First-principles data

Crystal; Case; Method; Remark; Enthalpy at 298 K relative to the separated reactants [kJ/mol]
reactant complex of the gas-phase reaction Hf(CH3O)3Cp + cyclo[NHSiH2NHSiH2] → Hf(NHSiH2NHSiH2OCH3)(CH3O)2Cp; "singlet; second reactant: a molecular model of a silazane ring of two Si; surface modeled: silicon nitride"; ωB97M-V//ωB97X-D3(BJ); "not checked against measurements; a structure keeps a stray imaginary mode"; -29.9
reactant complex of the gas-phase reaction Ru(C2H5)Cp(CO)2 + Si(OH)(OSiH3)3 → Ru(OSi(OSiH3)3)Cp(CO)2 + C2H6; "singlet; second reactant: a molecular model of a lone silanol; surface modeled: silica"; PW6B95-D3(BJ)//ωB97X-D3(BJ); not checked against measurements; -31.3
the reactant complex of the gas-phase ligand exchange MoCp2Cl2 + Al(CH3)3 → Mo(CH3)Cp2Cl + Al(CH3)2Cl; singlet; PBE0-D3(BJ)//ωB97X-D3(BJ); "not checked against measurements; spin-contaminated"; -87.1
an intermediate of the gas-phase ligand exchange Ti(CH3)Cl3 + AlH(CH3)2 → TiHCl3 + Al(CH3)3; singlet, with both the old and the new bonds; ωB97M-V//ωB97X-D3(BJ); not checked against measurements; -41.8